Calculated properties

compound	symmetry	case	theory	remark	magnetization M [Bohr magnetons per atom]	observed
La$_{2}$FeAlO$_{6}$	I4/m	-	LAK	-	0.50	-
NiAs-type MnTe	-	biaxial ε$_{∥}$ = -1%, (0001) plane	HSE06	-	0.00	-
Li$_{2}$NiMn$_{3}$O$_{8}$	R$\bar{3}$m	biaxial ε$_{∥}$ = -0.5%, (0001) plane	PBE	not the ground state	0.78	unstrained LiNi0.5Mn1.5O4 (alloy, spinel): saturation moment per atom = 0.469 μB (4.2 K)
Cs3FeF6	Fm-3m	-	AM05	-	0.50	-
La$_{3}$TiAl$_{2}$O$_{9}$	P4/mmm	-	PBEsol	-	0.05	-
Ba$_{3}$V$_{2}$O$_{8}$	R$\bar{3}$m	-	PBE+U	-	0.00	-
Mn$_{2}$Pt$_{2}$SnSb	R3m	-	PBEsol	-	1.22	-
CoVS$_{2}$Br$_{2}$	-	nanosheet	LDA	-	0.34	-
InCrO$_{3}$	R3c	biaxial ε$_{∥}$ = -1%, (10$\bar{1}$0) plane	vdW-DF2	-	0.60	-
Sr$_{3}$Fe$_{2}$O$_{5}$I$_{2}$	I4/mmm	-	PBE+D2	-	0.68	-
Ba$_{3}$CrNiO$_{6}$	R$\bar{3}$c	-	r2SCAN	-	0.00	-
Na$_{2}$CdVF$_{7}$	Imma	-	r2SCAN	-	0.18	-
Co$_{6}$GeSi	P4/mmm	-	RPBE	-	0.77	-
Fe2CuNi5	Pmmm	+0.5% biaxial strain in the (001) plane	PBE	-	1.11	-
EuPdGe2	Immm	-	PBE+U	-	1.77	-
SrCaRu$_{2}$O$_{6}$	Imm2	uniaxial strain ε = +1.5% along [100]	r2SCAN	-	0.40	-